Compound; Space group; Case; experiment; Method; Result
BiAsO4; I41/amd; -; BiAsO4 (phase not stated): formation enthalpy -795.21 kJ/mol (298.15 K); DFT-HSE06; formation energy per atom -1.29 eV/atom
Ag2 Ge1 Mg1 Se4; I4̄, #82; -; -; r2SCAN+rVV10; "volumetric mass density 5.13 g/cm3; formation energy ΔEcp relative to the most competing phases 29 meV per atom; cohesive energy 3.40 eV/atom"
Ca2 Hf1 O13 Si3 Y2(010); P1̄, #2; -; -; band alignment in G0W0 (on r2SCAN's bands); "G0W0 ionization potential of the most stable surface 7.44 eV; electron affinity χ of the lowest-energy surface from G_0W_0 -0.27 eV"
As4 Ir1 Pd1; P2₁/c, #14; -; -; r2SCAN+rVV10; cell volume per atom 17.8 Å³ per atom
layered perovskite NaLaTiO₄; -; -; -; DFT-r2SCAN; theoretical bandgap energy 3.02 eV
S5 Te1 W3; Pnma, #62; -; -; DFT-r2SCAN; formation energy per atom -0.75 eV/atom
B20 OsSi; -; -; -; DFT-r2SCAN; "modulus of elasticity in shear 88 GPa; Young's modulus of elasticity 233 GPa"
Mo1 Sc1 W2(001); P4/nmm, #129; -; -; DFT-r2SCAN; work function Φ 2.93 eV
Mo2 O36 Sc17 Ta1 Tc1; P1, #1; -; -; DFT-HSE06; theoretical bandgap energy 2.25 eV
Mg2ZnTe3; Cmc21; (100) surface; -; DFT-r2SCAN; surface energy per unit area 0.30 J m-2
B7 N7 S8 W4; P6̄, #174; -; -; DFT-r2SCAN; theoretical bandgap energy 1.14 eV
Ga4 Li2 Mg5 Te12; I4̄, #82; -; -; derived from HSE06, and from the study of doping limits (r2SCAN, against HSE06's band edges); energy difference between the n-type and p-type doping limits 0.70 eV
2H-LiNbSe2; P63/mmc; -; -; DFT-HSE06; "theoretical direct band gap 1.70 eV; theoretical Eg^SOC 1.00 eV"
elpasolite Cs₂LiLuCl₆; -; -; -; r2SCAN+rVV10; bulk elastic modulus 27 GPa
Ba4 Cd4 Ge19(100); I4̄3m, #217; -; -; DFT-r2SCAN; work function Φ 3.65 eV
Ag2 F6 Ge1; P321, #150; -; -; DFT-HSE06; cell volume per atom 16.0 Å³ per atom